| crystal | space group | system | method | remark | result |
|---|---|---|---|---|---|
| (101) face of alpha-cristobalite SiO₂ carrying 4.9 hydroxyls per square nanometre as single silanols | - | N atom (in C2H9N2Si; bonded to 2 C and Si; accepting an H bond from O) of the adsorbed product of the step O-SiH(NMe2)2* + NH3 → O-SiH(NH2)(NMe2)* + HNMe2 (earlier: SiH(NMe2)3 binds at O-H and loses NMe2 as HNMe2), θ = 0.61 nm⁻² | PBEsol ΔSCF on r²SCAN+rVV10 geometries | its lab check passed, but had no case like this; the product may have lower forms | core-level N 1s binding energy (from the vacuum level of the adsorbate-free surface, calibrated to one measured line) 404.53 eV |
| amorphous ternary oxide containing indium and gallium in a mole ratio of 1 to 2 | - | O atom (bonded to 3 Ga at 1.83 to 1.88 Å), defect-free, melt-quenched sample 5 | r²SCAN with semicore states | such values missed their lab check; a learned potential made the glass | quadrupole coupling C_Q of ¹⁷O 5.37 MHz |
| amorphous In-Ga-Zn oxide (In:Ga:Zn = 2:1:2) | - | O atom (bonded to 1 Ga and 2 Zn; 3.44 Å from the defect) at an O vacancy (charge 0; the missing O was bonded to 2 In and 1 Zn; nearest metals In at 1.7 Å, In at 1.9 Å, Zn at 2.0 Å, Zn at 2.9 Å and Ga at 3.6 Å) | DFT (r2SCAN) | such values missed their lab check; a learned potential made the glass | quadrupole coupling C_Q of ¹⁷O 4.17 MHz; field-gradient asymmetry η 0.47 |
| CoSi | P213 | Br trapped at a vacancy of Si, Br next to 7 Co and 6 Si, including the vacancy's formation, Br taken from Br2 gas, removed Si referred to the pure element | PBEsol on rescaled r²SCAN geometries | not checked against measurements | solution energy (without zero-point energy) 4.99 eV; solution energy (with zero-point energy from r2SCAN) 5.01 eV |
| clean AlAs(001)-c(4×4)β | - | reaction H2S(g) → SH* + H* (dissociative adsorption) at the two atoms of one dimer (bare As and bare As), the dimer is the middle one of its block, 1.28 nm² cell | r²SCAN+rVV10 | - | length of the new S-As bond in the product 2.36 Å; length of the new H-As bond in the product 1.51 Å |
| bare diamond(100), with symmetric dimers (2×1) | - | surface C atom (bonded to 3 C, and to S of the adsorbate; 0.1 Å above the adsorbate-free surface's top heavy atom) beside reacted EtSH (split into C2H5S (on C) and H (on C)), θ = 0.99 nm⁻² | PBEsol ΔSCF on r²SCAN+rVV10 geometries | its lab check passed, but had no case like this; other products may be lower | core-level C 1s binding energy (from the vacuum level of the adsorbate-free surface, calibrated to one measured line) 291.16 eV; core-level C 1s binding-energy shift (relative to the substrate's own line) 0.10 eV |
| cubic GaAs | - | arsenic on the gallium site next to gallium-site tin, charge 0, spin 1/2, about Cs symmetry, nucleus: As with 3 Ga at 2.44 to 2.45 Å and 1 As at 2.51 Å, 2.51 Å from the atom with the most spin | hybrid DFT (HSE06) | - | quadrupole coupling eQVzz/h of ⁷⁵As 50.7 MHz; field-gradient asymmetry η 0.25; net spin on the atom (in its Voronoi cell) 0.106 electrons; net s spin on the atom (in its PAW sphere) 0.005 electrons; net p spin on the atom (in its PAW sphere) 0.048 electrons; net d spin on the atom (in its PAW sphere) 0.001 electrons |
| amorphous ternary oxide containing indium and gallium in a mole ratio of 2 to 1 | - | O atom (bonded to 1 In and 2 Ga; 3.47 Å from the defect) at an O vacancy (charge +2; the missing O was bonded to 2 In and 2 Ga; nearest metals In at 1.8 Å, Ga at 2.1 Å, In at 2.2 Å, Ga at 2.6 Å and Ga at 3.4 Å) | DFT (r2SCAN) | such values missed their lab check; a learned potential made the glass; includes a lasting rearrangement of the glass | quadrupole coupling C_Q of ¹⁷O -3.77 MHz; field-gradient asymmetry η 0.74 |
| Co substituting for Ir at the Σ3 (111)[1-10] symmetric tilt grain boundary in CsCl-type IrAl | - | substituting on the most compressed Ir site, one solute atom per 0.62 nm² | DFT (r2SCAN) | not checked against measurements | segregation energy from a substitutional site in bulk IrAl (negative if bound) 0.65 eV |
| the reaction HI* → H* + I* on Ir(111) precovered with 2.5 Me-amd per nm² | - | 1.61 nm² cell, Me-amd: N,N'-dimethylacetamidinate | optB88-vdW//rev-vdW-DF2 | not checked against measurements | reaction energy (each species adsorbed separately) -1.59 eV |
| TaSi₂ | P6₂22, No. 180 | tantalum-site lanthanum | DFT (r2SCAN) | not checked against measurements | solution energy (against bulk La and bulk Ta) 4.45 eV |
| the reaction Mo(N(CH3)2)4* → Mo(N(CH3)2)3* + N(CH3)2* on Mo(321) precovered with 10.8 H per nm² | - | 1.67 nm² cell | rev-vdW-DF2 | - | Mo-N distance in the transition state (breaking bond) 2.68 Å; magnitude of the transition state's imaginary frequency (rigid slab) 128 cm-1; net Bader charge on the adsorbate in the transition state -0.61 e; zero-point correction to the forward barrier -0.06 eV |
| single Sn atom adsorbed on Ti(0001) | - | - | transition-state theory on RPBE with PBEsol's prefactor | the same calculation in r2SCAN+rVV10 missed its lab check on barriers; only a scale, as the barrier is under 3 kT | rate per path of hopping in the easiest direction (25 °C) 5.2e+11 s⁻¹; rate per path of hopping in the easiest direction (100 °C) 6.7e+11 s⁻¹; rate per path of hopping in the easiest direction (250 °C) 8.9e+11 s⁻¹; rate per path of hopping in the easiest direction (400 °C) 1e+12 s⁻¹ |
| unmodified tantalum (110) | - | ordered monolayer of the phosphonic acid C7H9O3P (R-PO(OH)2 → RPO3H* + ½ H2, R = benzyl), areal density 5.21 nm⁻², 2-molecule supercell | rev-vdW-DF2 | this kind of calculation missed its lab check | monolayer thickness (from the uncoated surface's top atom to the molecules', not counting H) 8.4 Å |
| gaseous Mo(C4H6)(CO)3 | - | name: (butadiene)tricarbonylmolybdenum | G0W0@ωB97X-D3(BJ)//ωB97X-D3(BJ) | not checked against measurements | binding energy of occupied level 1 (counted from the highest, with levels of like energy grouped) 7.6 eV; binding energy of occupied level 2 (counted from the highest, with levels of like energy grouped) 8.2 eV; binding energy of occupied level 3 (counted from the highest, with levels of like energy grouped) 10.3 eV; binding energy of occupied level 4 (counted from the highest, with levels of like energy grouped) 12.0 eV; binding energy of occupied level 5 (counted from the highest, with levels of like energy grouped) 13.4 eV; binding energy of occupied level 6 (counted from the highest, with levels of like energy grouped) 14.0 eV |
| near-interfacial Ga_i defect in an a-Al₂O₃/a-InGa₃Zn₂O₈ stack | - | interface 1, 1.8 Å into a-InGa₃Zn₂O₈, charge +3: bonded to 4 O, charge +1: bonded to 3 O + 1 Zn | hybrid DFT (HSE06) | one site in one model; shallow levels aren't counted; includes a wider rearrangement of the stack; its depth differs with its charge | stable charge with the Fermi level at the VBM of amorphous InGa3Zn2O8 3 e; stable charge with the Fermi level at the CBM of amorphous InGa3Zn2O8 1 e |